Simulation summary

Cu(110) (clean surface), surface Cu atom (bonded to 11 Cu, and to Al of the adsorbate; 1.1 Å below the adsorbate-free surface's top heavy atom) beside the adsorbed product of the step AlMe3 → AlMe2* + Me*, adsorbed at an areal density of 0.93/nm² by r2SCAN on r2SCAN+rVV10 geometries (remark: the product may have lower forms) → initial-state Bader charge of Cu (no core hole) -0.25 e, q_Bader(Cu) with the core hole (hole charge included) 0.34 e